Computed values

When gaseous CoCl3 (name: cobalt trichloride) is calculated with binary-encounter-Bethe (BEB) theory on Hartree-Fock orbitals with an ωB97M-V threshold (remark: not checked against measurements; Hartree-Fock's electronic state may differ from DFT's), the total electron ionization (EI) cross-section maximum is 11.2 Å² and the electron energy at which the ionization cross section peaks is 75 eV.
When gaseous GeFI2 (name: fluorodiiodogermyl radical) is calculated with binary-encounter-Bethe (BEB) theory on Hartree-Fock orbitals with an ωB97M-V threshold (remark: not checked against measurements), the total electron ionization (EI) cross-section maximum is 13.6 Å² and the electron energy at which the ionization cross section peaks is 60 eV.